Within ωB97M-V without VV10//ωB97X-D3(BJ), gaseous In(NH2)(NHtBu)2 (name: amidobis(tert-butylamido)indium) is found to have a dipole moment of 0.70 D.

Within r2SCAN ΔSCF on r2SCAN+rVV10 geometries, a surface Hf atom (bonded to 5 O and N, and to N of the adsorbate; 1.2 Å below the adsorbate-free surface's top heavy atom) beside intact adsorbed N2H4 on aminated (001)-oriented monoclinic HfO2 with surface densities of 3.8 nm⁻² for bridging NH2 and 3.8 nm⁻² for bridging OH (at a coverage of 0.95/nm²) (remark: its lab check passed, but had no case like this; the surface is metastable, as it has a lower form; its calibration, in a metal, may not carry over; less sure for a transition metal in a compound) is found to have a core-level Hf 4f7/2 binding energy (from the vacuum level of the adsorbate-free surface, calibrated to one measured line) of 20.61 eV.

Within a collision-limit estimate on CCSD(T)//PBE0-D3(BJ), the gas-phase reaction Cu(triaz) → Cu + triaz (triaz: 1,3-diisopropyltriazenido) (remark: not checked against measurements; the program warned about an electronic state) is found to have a log10 of an upper bound on the high-pressure rate constant in s⁻¹ (200 °C) of -14.8, a log10 of an upper bound on the high-pressure rate constant in s⁻¹ (300 °C) of -9.2 and a log10 of an upper bound on the high-pressure rate constant in s⁻¹ (400 °C) of -5.3.

Diffusion of interstitial S in cubic ZrN (zirconium mononitride) (Fm-3m) (stable configuration: substitutional S on the N sublattice plus the ejected N atom) was studied in PBEsol + harmonic transition-state theory on rescaled r2SCAN geometries and vibrations (remark: not checked against measurements; the lowest interstitial has a host atom off its site, which may take a high barrier to reach; in the undisturbed crystal it would dissolve less, bind to vacancies much more strongly and perhaps move faster; the small cell strains the interstitial, raising its energy; the small cell strains the saddle, raising its energy; a lower path may have been missed; most of the impurity would be trapped at vacancies, so a measured diffusivity would be lower), where its log10 of the diffusivity in m²/s (100 °C) equals -52.0, its log10 of the diffusivity in m²/s (400 °C) equals -32.2, its log10 of the diffusivity in m²/s (800 °C) equals -23.0, its activation energy of diffusion (Arrhenius slope at 400 °C) equals 3.30 eV and its log10 of the diffusion prefactor D0 in m²/s (400 °C) equals -7.4.

Within ωB97M-V//ωB97X-D3(BJ), the reactant complex (RC) of the protolysis Ti(OH)3Br(g) + H2O(g) → Ti(OH)4(g) + HBr(g) (spin multiplicity 1) (remark: not checked against measurements) is found to have an enthalpy at 298 K relative to the separated reactants of -38.5 kJ/mol.

Within r2SCAN on HSE06 geometries, vanadium replacing Zr in baddeleyite (zirconium oxide) (charge -1, spin 1, about C1 symmetry, nucleus: O with 3 Zr at 2.13 to 2.26 Å and 1 V at 2.19 Å, 2.19 Å from the atom with the most spin) is found to have a quadrupole coupling eQVzz/h of ¹⁷O of -0.98 MHz and a net spin on the atom (in its Voronoi cell) of 0.014 electrons.

Within r2SCAN on r2SCAN+rVV10 geometries, intact adsorbed N2H4 on pristine (0001) facet of β-phase Si3N4 (at a coverage of 0.67/nm²) (remark: the surface is metastable, as it has a lower form) is found to have a shift of the vacuum level by the adsorbate (relative to the adsorbate-free surface) of -0.46 eV.

A surface O atom (bonded to 2 La, and to Ta of the adsorbate; level with the adsorbate-free surface's top heavy atom) beside the adsorbed product of the step O-Ta(NMe2)4* + H2O → O-Ta(NMe2)3(OH)* + HNMe2 (earlier: Ta(NMe2)5 binds at O-H and loses NMe2 as HNMe2) on hydroxyl-terminated hexagonal La2O3(0001) with a surface OH density of 10.0 nm⁻² (at a coverage of 0.83/nm²) was studied in PBEsol ΔSCF on r2SCAN+rVV10 geometries (remark: its lab check passed, but had no case like this; one of several forms of this termination; the surface is metastable, as it has a lower form; the substrate's O line converged slowly; the product may have lower forms; a little less sure, as it converged slowly), where its core-level O 1s binding-energy shift (relative to the substrate's own line) equals 0.60 eV.

Within HSE06 on r2SCAN geometries, an O atom (bonded to 3 In and 1 Ga; 3.75 Å from the defect) at an O vacancy (charge +2; the missing O was bonded to 2 In and 1 Ga; nearest metals Ga at 2.0 Å, In at 2.1 Å, In at 2.5 Å, In at 3.0 Å and In at 3.2 Å) in non-crystalline In-Ga oxide of metal composition In:Ga = 1:2 (remark: such values missed their lab check; a learned potential made the glass; the sign means little, as η is near 1) is found to have a quadrupole coupling C_Q of ¹⁷O of 5.37 MHz.

the reaction SiH2I2* → SiH2I* + I* on Ni/Si-terminated NiSi(111) precovered with 2.6 PF3 per nm² (1.16 nm² cell) was studied in harmonic transition-state theory on RPBE//rev-vdW-DF2 (remark: it may split as it lands; the layer rearranges into a higher form than its reference, and a lower one may exist; the reactant is unbound in this method, so this means little), where its log10 of the forward rate constant in s⁻¹ (200 °C) equals 3.2, its log10 of the forward rate constant in s⁻¹ (300 °C) equals 4.9 and its log10 of the forward rate constant in s⁻¹ (400 °C) equals 6.1.

An In atom (neighbours O at 2.16, 2.22, 2.27, 2.32 and 2.49 Å; H at 1.78 Å; nearest metal Zn at 3.15 Å; 1.78 Å from the defect) at two interstitial H from a split H2 (charge 0; as one H on metal and a hydroxyl; the metals nearest to either H are In at 1.8 Å, In at 2.6 Å, In at 2.6 Å, In at 2.6 Å and In at 2.7 Å) in non-crystalline In–Ga–Zn oxide with [In]:[Ga]:[Zn] = 4:1:1 was studied in r2SCAN ΔSCF (remark: not checked against measurements; a learned potential made the glass), where its core-level In 3d binding-energy shift (relative to its element's mean in the defect-free film) equals 0.08 eV.

Be/Si co-doped zinc-blende GaN (25% Be and 25% Si, as fractions of cation sites) (stress-free, Ga24Be12Si12N48 SQS supercell, one configuration) was studied in r2SCAN+rVV10 (remark: the same calculation in HSE06 missed its lab check), where its theoretical band gap (counting any defect levels) equals 3.4 eV.

Within r2SCAN meta-GGA, a vacancy on the O sublattice next to a vacancy on the O sublattice in tetragonal HfSiO4 (hafnium orthosilicate) (I4_1/amd) (q = -2) (remark: such values missed their lab check) is found to have an initial-state O 1s binding-energy shift from the perfect crystal (one atom 3.3 Å from the defect's centre) of -1.24 eV, an initial-state O 1s binding-energy shift from the perfect crystal (one atom 3.5 Å from the defect's centre, the 3rd highest in value of 3 sorts there) of -0.95 eV, an initial-state O 1s binding-energy shift from the perfect crystal (one atom 3.5 Å from the defect's centre, the 2nd highest in value of 3 sorts there) of -0.48 eV, an initial-state O 1s binding-energy shift from the perfect crystal (one atom 3.5 Å from the defect's centre, the highest in value of 3 sorts there) of -0.30 eV, an initial-state O 1s binding-energy shift from the perfect crystal (one atom 3.7 Å from the defect's centre) of -0.91 eV and an initial-state O 1s binding-energy shift from the perfect crystal (one atom 4.1 Å from the defect's centre) of -1.33 eV.

Within binary-encounter-Bethe (BEB) theory on G0W0 levels//ωB97X-D3(BJ), gaseous AlH3(NEtMe2) (name: (ethyldimethylamine)trihydridoaluminium (DMEAA)) (remark: not checked against measurements) is found to have an electron-impact ionization rate coefficient (Maxwellian electrons, kT = 2 eV) of 4.7e-16 m³/s, an electron-impact ionization rate coefficient (Maxwellian electrons, kT = 3 eV) of 3.9e-15 m³/s, an electron-impact ionization rate coefficient (Maxwellian electrons, kT = 5 eV) of 2.5e-14 m³/s and an electron-impact ionization rate coefficient (Maxwellian electrons, kT = 10 eV) of 1.3e-13 m³/s.

Within G0W0@ωB97X-D3(BJ)//ωB97X-D3(BJ), gaseous GaMe2(nBu) (name: butyldimethylgallium) is found to have a binding energy of occupied level 1 (counted from the highest, with levels of like energy grouped) of 9.2 eV.

Within HSE06-D3//r2SCAN+rVV10, Sn(NMe2)4 adsorbed on Ge(100)-(2×1), with one OH and one H on each dimer, and every OH on the same side of the row (adsorbed as the whole molecule, 0.78 per square nanometre) (remark: not checked against measurements; at best metastable, as a reacted form is lower in r2SCAN+rVV10) is found to have an adsorption energy (negative if bound) of -1.15 eV.